DFT results

Formula & Space group & Case & Method & Remark & Density of states within about 0.2 eV of the Fermi level [states/eV per atom] \\
\hline
ZnPt₅Rh₄ & P4/mmm, No. 123 & - & r2SCAN+SOC & - & 1.320 \\
MoTa₆ & I4/mmm, No. 139 & - & GGA-PBEsol & - & 1.214 \\
In₂Au₈Ge & Immm, No. 71 & (001) surface, 11.8 Å thick & r²SCAN & doubtful & 0.382 \\
Al₆Cu₃Sr₂ & - & (10-10) film, around 13 Å in thickness, indices relative to the ordered structure's axes, outermost Cu exchanged for Ag & GGA-PBEsol & doubtful & 0.417 \\